Computed values

formula; case; method; remark; core-level Mo 3d5/2 binding energy (from the Fermi level, calibrated to one measured line) [eV]; core-level Mo 3d5/2 binding-energy shift (relative to the substrate's own line) [eV]; initial-state part of the Mo 3d5/2 shift (relative to the substrate's own line) [eV]; final-state (screening) part of the Mo 3d5/2 shift (relative to the substrate's own line) [eV]
clean Mo(110) surface; "surface Mo atom (bonded to H and 10 Mo, and to Si of the adsorbate; 0.1 Å above the adsorbate-free surface's top heavy atom; one of 3 alike) beside reacted SiH3(NiPr2) (split into C6H16NSi (on Mo) and H (on Mo)), coverage 0.89 per nm²"; r²SCAN ΔSCF on r²SCAN+rVV10 geometries; "its lab check passed, but had no case like this; other products may be lower"; 227.66; -0.24; -0.16; -0.08